Calculated properties

diamond:Bi (Fd-3m host, 3.12% Bi occupancy of the C sites, 5.5×10²¹ dopants per cm³), neutral dopants in a periodic supercell, undoped r2SCAN lattice parameters by r2SCAN (remark: not checked against measurements) => calculated energy gap change attributable purely to doping-induced lattice strain -0.273 eV